When 4H-SiC (P63mc) with Te on 0.781% of the C sites (3.8×10²⁰ cm⁻³) (periodic array of neutral dopants, site beside 4 Si (hexagonal), at the undoped r2SCAN lattice, site symmetry m, no spin-orbit coupling) is calculated with r²SCAN (remark: not checked against measurements; another form is close in energy, and other methods may prefer it), the calculated mean energy of the lowest impurity band in the gap (above the valence band edge) is 0.05 eV, the calculated bottom of the lowest impurity band in the gap (above the valence band edge) is -0.09 eV, the calculated top of the lowest impurity band in the gap (above the valence band edge) is 0.23 eV, the filling of the lowest impurity band in the gap is 100 %, the share on Te of the lowest impurity band in the gap is 18 % and the share on Te's neighbors of the lowest impurity band in the gap is 4 %.